According to DFT (PBEsol), As5Ga2In4P (No. 5) has a shortest bond length from As to its first coordination sphere of 2.484 Å and a maximum first-shell bond length around arsenic of 2.623 Å. According to rev-vdW-DF2, As2Cl2MnMo (No. 8) has a shortest bond length from As to its first coordination sphere of 2.374 Å and a maximum first-shell bond length around arsenic of 2.517 Å. According to DFT (PBEsol), CaMgZn4As4 (P2/m) has a shortest bond length from As to its first coordination sphere of 2.478 Å and a maximum first-shell bond length around arsenic of 2.953 Å. At the DFT (r2SCAN) level, Nb2AsP (Pc) shows a shortest bond length from As to its first coordination sphere of 2.580 Å and a maximum first-shell bond length around arsenic of 2.605 Å. According to PBE+D3(BJ), AsSb3Se3Te3 (No. 8) has a shortest bond length from As to its first coordination sphere of 2.570 Å and a maximum first-shell bond length around arsenic of 2.673 Å. According to DFT (r2SCAN), AsNb3P2 (No. 5) ((100) plane strained biaxially by +0.8%) (remark: doubtful: the k-mesh, or the interpolation on it, may be too coarse) has a shortest bond length from As to its first coordination sphere of 2.588 Å.